First-principles data

Calculations on a freestanding (001)-oriented ZrO2 thin film 6 cation layers thick, cut from the ferroelectric orthorhombic Pca2_1 phase (c-axis polarization, (1×2) surface cell, passivated with 2 OH⁻ at the positive polar face and 2 H⁺ at the negative polar face, 1 Ce on Zr sites in a 53 Å² cell, dopants mid-film) with one-shot HSE06 on r²SCAN+rVV10 orbitals and geometries (remark: not checked against measurements) yield a dopant solution energy per Ce atom, fluorite CeO2 consumed and monoclinic ZrO2 released of 0.255 eV per Ce.